PBEsol run on tetragonal Cs2MnH5F [I4mm] (remark: doubtful: the cell and its end members may not have kept one structure) finished: energy of mixing from Cs2MnF6 and Cs2MnH6 in the Fm-3m structure = -27.28 meV/atom
revPBE run on tetragonal Cs2MnHF5 [I4mm] (remark: doubtful: it includes the strain energy of another functional's geometry) finished: energy of mixing from Cs2MnF6 and Cs2MnH6 in the Fm-3m structure = -22.04 meV/atom